When Sc2AlN3 [P-3m1] is calculated with PBE, the elastic constant C33 is 463.5 GPa and the elastic constant C44 is 133.6 GPa.
When BaSrZr2O6 (barium strontium zirconium oxide) [Pmm2, #25] is calculated with PW91, the computed band gap is 3.30 eV.
We ran PET-MAD-S 1.6 (machine-learned potential) on YTaC2 [R-3m] and found that its shear modulus (Hill average) is 141.6 GPa, its Young's modulus (Hill average) is 339.7 GPa, its elastic constant C11 is 359.0 GPa, its elastic constant C12 is 87.47 GPa, its elastic constant C13 is 107.3 GPa and its elastic constant C33 is 375.7 GPa.
We ran PET-OMAD-S (machine-learned potential) on KLaSn2Se6 (potassium lanthanum tin selenide) [P4/mmm, #123] and found that its volume is 29.1 Å³ per atom.
When TiSn3S8 (titanium tin sulfide) [R-3m, #166] is calculated with PET-OMat-S (machine-learned potential), the bulk modulus is 38 GPa.
We ran revPBE on a freestanding sheet of platinum(IV) selenide and found that its electron affinity is 4.29 eV.
We ran PBE on Ta3Ni2Si [Fd-3m] (at 10 GPa) (remark: doubtful: the average over energy may be far from the value at the Fermi level itself, and can even change the other way) and found that its density of states within about 0.4 eV of the Fermi level is 0.825 states/eV per atom.
We ran optB88-vdW on In3Ga3P2As4 [Cm, #8] and found that its volume is 26.0 Å³ per atom.
When BSi2N [Pmm2, #25] is calculated with AM05, the density of states within about 0.2 eV of the Fermi level is 0.181 states/eV per atom and the mean Fermi velocity is 8.173 10⁵ m/s.
When Sr3ZrHfTiO9 [Amm2, #38] (pressure: 10 GPa) is calculated with LDA, the longest distance from Zr to its first shell of neighbours is 2.056 Å and the change in volume is -4.811 %.
We ran MACE-MPA-0 (machine-learned potential) on layered perovskite SRO214 (-2.25% (001) biaxial strain) and found that its energy relative to the unstrained cell is 9.720 meV/atom and its mean in-plane stress, positive in tension is -5.428 GPa.
We ran GFN1-xTB (tight binding) on TiO2(B) [C2/m] (+3% biaxial strain in the (001) plane, other dimensions held) (remark: doubtful) and found that its electron effective mass is 2.88 electron masses. In experiments on unstrained TiO2 (anatase, I41/amd), the electron mass is 1 m_e (approximate).
When CrMoCN [Cm, #8] is calculated with MACE-MPA-0 (machine-learned potential), the formation energy is -0.20 eV per atom.
We ran PBE on Ga4B3P7 [Cm, #8] (+1.5% [001] uniaxial strain) and found that its volume is 16.6 Å³ per atom.
When TiMoN2 (titanium molybdenum nitride) [P-3m1, #164] is calculated with r2SCAN, the volume is 9.8 Å³ per atom.
We ran r2SCAN on a freestanding sheet of cadmium(II) iodide and found that its electron affinity is 3.75 eV.